DFT results

GFN1-xTB (tight binding) gives rhombohedral Ge2Sn3 [R3m] (remark: without LO-TO splitting) a highest zone-center phonon of 238 cm⁻¹.

MACE-MPA-0 (machine-learned potential) predicts that Mo7Ag [P4/mmm] has a shear modulus (Hill average) of 69.83 GPa, a Young's modulus (Hill average) of 190.6 GPa, an elastic constant C11 of 316.7 GPa, an elastic constant C12 of 192.4 GPa, an elastic constant C13 of 186.7 GPa and an elastic constant C33 of 348.6 GPa.

DFT-PBEsol gives cubic CuInYMg [F-43m] (keeping the MgYAgCu lattice) an electron-phonon coupling constant λ of 0.348 and an electrons' mean free path at 300 K of 9.395 nm.

DFT-r2SCAN gives monoclinic Cs2FrI3Br6 [C2/m] (keeping the FrCs2I3Cl6 lattice) (remark: without LO-TO splitting) a highest zone-center phonon of 185 cm⁻¹.

DFT (LDA) predicts that rhombohedral GePTe3 [R-3] ((0001) plane strained biaxially by +3%) has a lowest optical phonon at the zone centre (negative if imaginary) of 52.40 cm⁻¹.

PET-OMat-S (machine-learned potential) gives cubic aluminium monotelluride (AlTe) [Fm-3m] (remark: without LO-TO splitting) a highest zone-center phonon of 135 cm⁻¹.

PET-MAD-S 1.6 (machine-learned potential) gives hexagonal TlY2CsSe4 [P-6m2] an elastic constant C44 of 21.36 GPa, a Poisson's ratio (Hill average) of 0.246, a longitudinal speed of sound in a polycrystal of 3.500 km/s, a transverse speed of sound in a polycrystal of 2.032 km/s and an elastic Debye temperature of 214.0 K.

AM05 predicts that MgCN2 [R-3m] has a calculated band gap of 3.56 eV.

DFT-r2SCAN gives triclinic Cu2ZnAu6 [P-1] a formation energy of -0.10 eV per atom.

DFT-HSE06 gives zinc blende copper monobromide (pressurized to 2 GPa) a calculated band gap of 2.17 eV. In experiments on CuBr (F-43m) at ambient pressure, the band gap is 3.08 eV (direct).

MACE-MPA-0 (machine-learned potential) predicts that rhombohedral Al4NiLaGe2 [R-3m] ((0001) biaxial strain, ε_∥ = +2%, ε_⊥ = 0) has a lowest optical phonon at the zone centre (negative if imaginary) of 62.50 cm⁻¹.

DFT-HSE06 gives tetragonal Pt5Cr [P4/mmm] a density of states within about 0.4 eV of the Fermi level of 0.627 states/eV per atom, a spin polarisation near the Fermi level of 43.66 % and a largest spin moment on one atom of 3.292 μB.

DFT (LDA) predicts that cubic krypton (Kr) [Pm-3n] (remark: without LO-TO splitting) has a highest zone-center phonon of 100 cm⁻¹.

SCAN+rVV10 predicts that Mg2PtCu [Fm-3m] has a formation energy of -0.64 eV per atom.

DFT-PBEsol gives tetragonal Y4Lu [I4/m] (keeping the LaY4 lattice) a resistivity from phonons at 300 K (in the basal plane) of 50.39 μΩ cm, a resistivity from phonons at 300 K (along c) of 40.07 μΩ cm, an electron-phonon coupling constant λ of 0.525 and an electrons' mean free path at 300 K of 2.759 nm.

DFT-HSE06 predicts that tetragonal Mo2SrO4 [I4_1/amd] has an electron effective mass of 0.98 electron masses.

PET-OMat-S (machine-learned potential) predicts that rhombohedral MoBa3O6 [R-3] has a volume of 19.0 Å³ per atom.

DFT-PBEsol predicts that tetragonal InVHf2 [P4/mmm] has a lowest optical phonon at the zone centre (negative if imaginary) of 98.98 cm⁻¹.

RPA@r²SCAN gives rhombohedral RhIr [R-3m] a formation energy of -0.05 eV per atom.

OFR2 predicts that monoclinic arsenic(II) sulfide (AsS) [C2/m] has a density of states within about 0.4 eV of the Fermi level of 0.104 states/eV per atom.

B3LYP gives Hg4BeSeTe4 [R3m] a calculated smallest direct gap of 0.325 eV.

N12 gives monoclinic SnNi10Si [C2/m] a density of states within about 0.4 eV of the Fermi level of 1.309 states/eV per atom and a largest spin moment on one atom of 0.000 μB.

optB88-vdW predicts that hexagonal AlZnMo4C2 [P-6m2] has a calculated band gap of 0.00 eV.

DD-RSH-CAM predicts that rhombohedral HgMgS2 [R-3m] has a calculated band gap of 2.98 eV.